Formula & System & Theory & Remark & Segregation energy from the Cu lattice interior, most stable bulk site as reference (negative = stable segregation) [eV] \\
\hline
zirconium diffusing along a symmetric Σ3 (112)[1-10] tilt boundary in FCC copper & - & RPBE & the same calculation in r2SCAN missed its lab check & -0.56 \\
indium interfacial diffusion at the coincidence-lattice interface of Cu(111) against N-terminated WC-type TaN(0001) & 4:3 heterointerface supercell, azimuthal angle 30°, misfit strain of -0.6% and -0.6% accommodated in TaN & RPBE & the same calculation in r2SCAN missed its lab check; an idealized interface & -0.10 \\
Zr diffusion along the Si-terminated 3C-SiC(111)/Cu(111) coincidence interface & 13:9 heterointerface supercell, azimuthal angle 13.9°, misfit strain of -1.4% and -1.4% accommodated in SiC & RPBE & the same calculation in r2SCAN missed its lab check; an idealized interface; may depend on the cell's width & -1.04 \\
silver interfacial diffusion at the coincidence-lattice interface of Cu(111) against Ru(0001) & 13:12 surface cells in registry, relative rotation 16.1°, ruthenium strained by -2.7% and -2.7% & RPBE & the same calculation in r2SCAN missed its lab check; an idealized interface & -0.09 \\